Calculated properties

compound	symmetry	case	functional	result
HfZrCSe	P63mc	-	LDA+SOC	electronic density of states near the Fermi level (within about 0.2 eV) 0.190 states/eV per atom
VP	P63/mmc	started as wurtzite	PBEsol	electronic density of states near the Fermi level (within about 0.2 eV) 0.788 states/eV per atom; average vF 2.183 10⁵ m/s; Drude plasma energy ħω_p averaged over directions 2.944 eV; Drude plasma frequency for light polarized in the basal plane 2.131 eV; bare c-axis plasma frequency ωp,c 4.113 eV; (ρλ)_avg over directions 16.30 10⁻¹⁶ Ω m²